We ran LDA on the (010) surface of ScCu3In2O6 (C2/m) (14.8 Å film) and found that its ionization potential is 4.74 eV.

We ran PBEsol+D3(BJ) on the (0001) surface of alpha-Ga2O3 (R-3c) (6.8 Å film) and found that its ionization potential is 7.29 eV.

We ran HSE06 on arsenic at the tellurium position in a sheet of Sb2Se2Te (on 1 of 7 sublattice sites) (remark: doubtful: the k-points may have missed a band edge, or a crossing of bands) and found that its ionization potential is 5.87 eV.

We ran PBE on the (11-20) surface of ordered Sn0.25Ge0.75 (No. 156) (H-terminated 4.2 Å slab) and found that its ionization potential is 5.34 eV.

When a free-standing 2D crystal of ordered W0.5Mo0.5S2 (No. 51) (2 ML) is calculated with HSE06@PBE, the ionization potential is 5.56 eV.

When the (10-10) surface of lanthanum yttrium oxide (LaYO3) (No. 155) (3.5 Å thick layer) is calculated with HSE06@PBE, the ionization potential is 6.05 eV.

When the (100) surface of BaCdSbF (P4/nmm) (7.0 Å film) is calculated with HSE06@PBE, the ionization potential is 3.52 eV.

When the (100) surface of alpha-cadmium sulfate (13.0 Å thick layer) is calculated with r²SCANh+D4, the ionization potential is 8.62 eV.